Q: What does r2SCAN give for ZrFe3Ge2 (P63/mmc, No. 194)?
A: The stiffness matrix element C11 is 226 GPa, the stiffness matrix element C12 is 152 GPa, the stiffness matrix element C13 is 66.4 GPa, the stiffness matrix element C33 is 207 GPa and the stiffness matrix element C44 is 77.8 GPa.